Calculations on FeCo2Pt in P4/mmm, #123 with PBEsol yield a ΔE_f of -0.08 eV per atom.

Calculations on Fe2PdAl2B2 in Cmmm, #65 with r²SCAN+rVV10 (remark: doubtful: it includes the strain energy of another functional's geometry) yield a ΔE_f of -0.46 eV per atom.

Calculations on MgScGa in F-43m with PBEsol yield a ΔE_f of -0.28 eV per atom.

Calculations on Ca2Mg3La in P4/mmm, #123 with LDA (remark: doubtful: it includes the strain energy of another functional's geometry) yield a ΔE_f of -0.06 eV per atom.

With OFR2, we obtain for ordered Hf0.75Ti0.25P in P3m1, #156 (remark: doubtful: it includes the strain energy of another functional's geometry) a ΔE_f of -1.34 eV per atom.

With optB88-vdW, we obtain for Zr5NbAu2 in P-4m2, #115 (remark: doubtful: it includes the strain energy of another functional's geometry) a ΔE_f of -0.32 eV per atom.

Calculations on Ga2In2B2AsSb5 in Pmm2, #25 with BEEF-vdW (remark: doubtful: it includes the strain energy of another functional's geometry) yield a ΔE_f of 0.14 eV per atom.

Calculations on Ni2Pd4AgBi in P4/mmm with PET-OMat-S (machine-learned potential) yield a ΔE_f of -0.02 eV per atom.

With r2SCAN, we obtain for CdSnSb2 in I-42d a ΔE_f of -0.09 eV per atom.

With rev-vdW-DF2, we obtain for HfZr2Se2Te4 in Cm, #8 a ΔE_f of -1.02 eV per atom.

Calculations on Bi2SiO5 in Cmc21, #36 with PBEsol yield a ΔE_f of -1.94 eV per atom.

With vdW-DF3-opt1, we obtain for SrCF in C2/m, #12 (remark: doubtful: it includes the strain energy of another functional's geometry) a ΔE_f of -2.11 eV per atom.